Simulation summary

Crystal & Symmetry & Case & Functional & Result \\
\hline
4H-SiC & - & nearest-neighbor O(i)–B(Si) pair, 4H host, 0 charge state, spin-1/2 center at the silicon h site, symmetry close to C1 & hybrid DFT (HSE06) & total boron spin population 0.02 electrons; total carbon spin population 0.85 electrons; total oxygen spin population 0.07 electrons; total silicon spin population 0.06 electrons \\
c-BN & - & point defect Va(N), charge state 0, S = 1/2, approximately D_2d symmetry & hybrid DFT (HSE06) & total boron spin population 0.85 electrons; total nitrogen spin population 0.15 electrons \\
low quartz (SiO2) & - & nearest-neighbor C(O)–B(Si) pair, q = -1, S = 1, approximate C1 symmetry & r2SCAN on HSE06 geometries & total boron spin population 0.00 electrons; total carbon spin population 1.67 electrons; total oxygen spin population 0.25 electrons; total silicon spin population 0.09 electrons \\
diamond cubic Si & #227 & nearest-neighbor Mn(i)–B(Si) pair, charge state 0, S = 2, approximately Cs symmetry & DD-PBE0 on HSE06 geometries & total boron spin population 0.06 electrons; total manganese spin population 3.37 electrons; total silicon spin population 0.57 electrons \\
wurtzite GaN & #186 & nearest-neighbor Va(Ga)–B(Ga) pair, q = 0, S = 3/2, approximately C1 symmetry & r2SCAN on HSE06 geometries & total boron spin population -0.01 electrons; total gallium spin population -0.04 electrons; total nitrogen spin population 3.06 electrons \\